According to PBEsol, Cd8O2Se5S (P1) (remark: doubtful: the gap is so narrow that the bands may be inverted) has an orientationally averaged effective hole mass (harmonic average) of 0.111 m_e.

At the TM level, a (11-20)-oriented KTiS2 surface (R3m, #160) (thickness t = 5.3 Å) (remark: doubtful: it includes the strain energy of another functional's geometry) shows an E_surf of 0.49 J/m2.

At the PBEsol level, Ge substituting for In (5-fold site) in CsIn3 (I-4m2) (5.56% Ge) shows a DOS within ~0.4 eV of EF of 0.312 states/eV per atom.

At the PBEsol level, a neutral vacancy on the selenium sublattice (VSe) (site 2 of 5) in Cd3Zn3SSe5 (P1, #1) (24-atom supercell, elemental reference states) shows a ΔEf of 2.85 eV.